Computed values

Formula; Symmetry; measured; Theory; Theoretical smallest valence-to-conduction band gap at the same k-point [eV]
hexagonal La₂O₃; #191; La2O3 (C-form, Ia-3): optical gap = 5.6 eV (film, onset of strong absorption, UV absorption edge); HSE06@PBE; 3.468